Simulation summary

* Li2MnTeO6 in R3, spins up-up-down: GAM net magnetic moment 0.10 μB/atom
* trigonal Ru5Ir2Si2Ge2 in P3m1: PBEsol net magnetic moment 0.12 μB/atom
* cubic RaSrCaFeS6 in F-43m, spins antiparallel between neighbouring (111) planes: HSE06 net magnetic moment 0.00 μB/atom
* rhombohedral Pt4Ni3 in R3, in the ferromagnetic phase: rVV10 net magnetic moment 0.51 μB/atom
* cubic UAu4Al in F-43m: PBEsol+SOC net magnetic moment 0.40 μB/atom
* tetragonal CrPd2Ag in P4/mmm, under an applied pressure of 16 GPa: PBEsol net magnetic moment 0.82 μB/atom
* trigonal BaSrCo4O8 in P-3: r2SCAN net magnetic moment 0.00 μB/atom
* tetragonal TiMn2Pt in P4/mmm, spin spiral, turn angle 90°: PBEsol net magnetic moment 0.00 μB/atom